Calculated properties

crystal, space group, case, method, remark, defect formation energy [eV]
Mg₄Au₂Zn, #166, "neutral gold-on-magnesium antisite (11-fold site), 28-site supercell, all Δμ = 0 relative to the elemental phases", DFT (PBEsol), -, 0.17
Sr₃LaPd₄, #123, "neutral missing strontium atom (8-fold site), 32-site supercell, all Δμ = 0 relative to the elemental phases", vdW-DF2, doubtful: it includes the strain energy of another functional's geometry, 2.80
CaPd₆As₄, #187, "neutral missing arsenic atom (6-fold site), 33-site supercell, all Δμ = 0 relative to the elemental phases", PET-OMAD-S (machine-learned potential), -, 1.48
TaWSSe₃, #164, "neutral tungsten-on-tantalum antisite, 36-site supercell, all Δμ = 0 relative to the elemental phases", rVV10, -, 0.72
TaPt2S2Se4, Cm, "neutral Pt vacancy (next to 1 S and 5 Se), 27-atom cell, from the pure elements", optB88-vdW, doubtful: it includes the strain energy of another functional's geometry, 1.37
YScN₂, #166, "neutral missing nitrogen atom, 28-site supercell, all Δμ = 0 relative to the elemental phases", HSE06 hybrid DFT, doubtful: it includes the strain energy of another functional's geometry, 3.67
tetragonal CsO₂, -, "neutral missing oxygen atom, cesium-rich, 24 atoms/cell", SevenNet-0 (machine-learned potential), -, 0.18
Ti5TaAl2C4, P-3m1, "neutral C vacancy (next to 6 Ti), 48-atom cell, from the pure elements", AM05, doubtful: it includes the strain energy of another functional's geometry, 2.34
GeSi₃, #156, "neutral missing silicon atom (site 3 of 6), germanium-rich, 32 atoms/cell", PET-OMAD-S (machine-learned potential), -, 3.29
Ta2Nb9, C2/m, "neutral Nb vacancy (site 4 of 5), 33-atom cell, Nb-rich", OFR2, doubtful: it includes the strain energy of another functional's geometry, 3.06
Ti₅N₂, #2, "neutral missing titanium atom (site 2 of 3), nitrogen-rich, 28 atoms/cell", MS-PBEl, doubtful: it includes the strain energy of another functional's geometry, 1.89
InGaSTe, P-6m2, "neutral Te-on-S antisite, 32-atom cell, from the pure elements", rVV10, -, 0.44